Simulation summary

[MACE-MPA-0+D3(BJ) (machine-learned potential)] PbTiSr3O7 (I4mm): enthalpy of formation = -2.66 eV/atom
[GGA-PBEsol] Au7Ni (I4/mmm): enthalpy of formation = 0.05 eV/atom
[GGA-PBEsol] Co5Pd4Ni (P3m1) (remark: doubtful): enthalpy of formation = 0.09 eV/atom
[r²SCAN] CuGeF6 (R-3): enthalpy of formation = -2.31 eV/atom
[r²SCAN] SnIn3Au2Ag10 (Pmmm): enthalpy of formation = -0.04 eV/atom
[SCAN+rVV10] RuPbO3 (P2_1/m): enthalpy of formation = -1.15 eV/atom
[MS0] PdNi2CoIn2 (Cmmm) (remark: doubtful: it includes the strain energy of another functional's geometry): enthalpy of formation = -0.04 eV/atom
[r²SCAN] Pd3MoSi2 (P4/mmm): enthalpy of formation = -0.13 eV/atom
[MACE-MPA-0 (machine-learned potential)] Al3Cu2Pd (P4/mmm): enthalpy of formation = -0.42 eV/atom
[r2SCAN+D3(BJ)] In4Te2SeS (R3m): enthalpy of formation = -0.55 eV/atom
[GGA-PBEsol] Mo3Pt5 (Cmmm): enthalpy of formation = -0.24 eV/atom
[MACE-MPA-0 (machine-learned potential)] CoRh4La2As3 (P-4m2): enthalpy of formation = -0.84 eV/atom
[TM] Sc2SiSe (R-3m): enthalpy of formation = -1.23 eV/atom
[HSE] IrAl2 (Fm-3m): enthalpy of formation = -0.81 eV/atom
[MACE-MPA-0 (machine-learned potential)] LaGdBiO2 (P4/mmm): enthalpy of formation = -2.77 eV/atom
[GGA-PBEsol] CoTa (Cmcm): enthalpy of formation = -0.26 eV/atom
[HSE] WV8 (I4/mmm): enthalpy of formation = -0.02 eV/atom
[MACE-MPA-0 (machine-learned potential)] SnAuNi2 (F-43m): enthalpy of formation = 0.04 eV/atom
[r2SCAN+D3(BJ)] Na2BeF4 (I-42m) (remark: doubtful: it includes the strain energy of another functional's geometry): enthalpy of formation = -3.14 eV/atom
[GGA-PBEsol] Mg4SSe2Te (R3m): enthalpy of formation = -1.14 eV/atom
[WC] In3Ba (Pm-3m): enthalpy of formation = -0.34 eV/atom
[SevenNet-l3i5 (machine-learned potential)] Ag3Cu2Sc3 (P-62m): enthalpy of formation = -0.27 eV/atom
[r²SCAN] Fe3WTi2 (P4/mmm) (remark: doubtful): enthalpy of formation = -0.06 eV/atom
[GGA-PBEsol] In2Ti5 (C2/m): enthalpy of formation = -0.17 eV/atom
[MS2] CaNaSbCl6 (P312) (remark: doubtful: it includes the strain energy of another functional's geometry): enthalpy of formation = -1.69 eV/atom
[PET-OMAD-S (machine-learned potential)] Hf5Sb4 (I4/m): enthalpy of formation = -0.49 eV/atom
[MACE-MPA-0 (machine-learned potential)] BiTi7 (I4/mmm): enthalpy of formation = -0.04 eV/atom
[GGA-PBEsol] K2NaSmCl6 (Fm-3m): enthalpy of formation = -1.98 eV/atom
[r²SCAN] Ir21B6Sn2 (Fm-3m): enthalpy of formation = -0.08 eV/atom
[HSE] Y5ScIn2O2 (Amm2): enthalpy of formation = -1.47 eV/atom
[rVV10+SOC] CuAg3Se2 (R-3m) (remark: doubtful: it includes the strain energy of another functional's geometry): enthalpy of formation = 0.11 eV/atom
[DFT-LDA] In8Bi2AsP3 (Pm): enthalpy of formation = -0.05 eV/atom